Simulation summary

crystal & symmetry & system & functional & remark & result \\
\hline
CsRbK$_{2}$OI$_{2}$ & #107 & - & SevenNet-l3i5 (machine-learned potential) & - & softest optical mode frequency at q = 0 (negative if unstable) 29.13 cm^-1 \\
Y$_{2}$TeSeF$_{2}$ & #12 & -0.5% biaxial strain in the (010) plane & DFT-HSE06 & - & theoretical direct band gap 1.746 eV \\
B5P3AsSb & R3m & - & DFT (LDA) & - & theoretical direct band gap 1.735 eV \\
ZrW$_{2}$AlC$_{2}$ & #194 & - & BEEF-vdW & - & V/N 13.2 Å^3/atom \\
PdAg & #227 & - & DFT-PBEsol & - & ΔE relative to the CuPt-type structure 1.03 meV atom⁻¹ \\
YNiAl$_{2}$ & #63 & - & DFT-HSE06 & - & theoretical bandgap 0.00 eV \\
HfRe$_{3}$S$_{6}$Te$_{2}$ & #156 & - & r2SCAN+D3(BJ) & doubtful: two programs disagree under rVV10 & c 24.68 angstrom \\
TaMo3 & Immm & +3% shear strain between [010] and [001] & MACE-MPA-0 (machine-learned potential) & - & softest optical mode frequency at q = 0 (negative if unstable) 154.7 cm^-1 \\
Mg$_{5}$TiSn$_{2}$ & #21 & - & DFT-HSE06 & - & net magnetic moment μ 0.20 μB/atom \\
LiGeNO & #59 & - & DFT-PBEsol & - & G$_{VRH}$ 111.8 GPa; VRH-averaged elastic modulus E 265.1 GPa; VRH Poisson's ratio 0.185; polycrystalline longitudinal elastic wave velocity v$_{l}$ 7.445 km s⁻¹; shear sound speed (polycrystalline) 4.629 km s⁻¹ \\
ordered Ge$_{0.2}$Si$_{0.8}$C & #82 & - & DFT-PBEsol & - & theoretical direct band gap 1.968 eV \\
MgY$_{3}$Si$_{2}$ & #123 & - & MS-B86bl & - & N(E) within ~0.4 eV of E$_{F}$ 0.796 states/eV per atom \\
MgCdZnS$_{3}$ & #156 & - & MACE-MPA-0 (machine-learned potential) & - & softest optical mode frequency at q = 0 (negative if unstable) 43.46 cm^-1 \\
KCe$_{2}$FeO$_{6}$ & #148 & - & TPSSh & doubtful: the run may have ended in a false, metastable or unconverged electronic or spin state & highest spin moment of any atom 1.028 μ_B \\
ScCuSi & #189 & - & MS1 & doubtful: it includes the strain energy of another functional's geometry & ΔE$_{f}$ -0.61 eV/atom \\
Mo2AlRh & I4/mmm & - & r2SCAN+rVV10 & - & N(E) within ~0.2 eV of E$_{F}$ 0.586 states/eV per atom; average electron speed at the Fermi level 5.551 10⁵ m/s \\
Zr$_{2}$AgCu & #123 & - & AM05 & - & N(E) within ~0.2 eV of E$_{F}$ 0.913 states/eV per atom; average electron speed at the Fermi level 4.462 10⁵ m/s \\
TiNbGe2Si2 & F222 & - & DFT-PBEsol & - & room-temperature resistivity 13.6 μΩ-cm \\
Ba$_{2}$AuSb & #123 & - & PET-OMat-S (machine-learned potential) & - & Debye temperature from elastic constants 144.1 K \\
Sc$_{2}$IrZn & #225 & - & PET-OMat-S (machine-learned potential) & - & V/N 17.6 Å^3/atom \\
Na$_{2}$YBiO$_{4}$ & #10 & at 5 GPa & DFT-HSE06 & - & V/N 13.6 Å^3/atom \\
L12 TiPt$_{3}$ & - & - & MEAM (force field) & - & softest optical mode frequency at q = 0 (negative if unstable) 126.0 cm^-1 \\
LaPtP & #187 & - & PET-OMAD-S (machine-learned potential) & - & softest optical mode frequency at q = 0 (negative if unstable) 93.12 cm^-1 \\
La4PAsSb2 & P2/m & - & PET-OMAD-S (machine-learned potential) & - & softest optical mode frequency at q = 0 (negative if unstable) 43.77 cm^-1 \\